Calculated properties

Task: estimate the r2SCAN's bands fitted to HSE06's (with spin-orbit coupling) result for Cd3Te2S (space group P3m1).
Answer: HSE06+SOC band gap of the bands used 0.68 eV

Q: What does G0W0 from r2SCAN give for TiNbB₂ (space group Amm2) (start: r²SCAN)?
A: The τe at 2 eV (G₀W₀) is 8.3 fs, the single-shot GW inelastic MFP of excited electrons at 2 eV is 4.2 nm, the quasihole lifetime at 2 eV from one-shot GW is 7.3 fs, the hole IMFP at 2 eV (G0W0) is 2.0 nm and the single-shot GW inelastic MFP of excited electrons at 5 eV is 0.7 nm.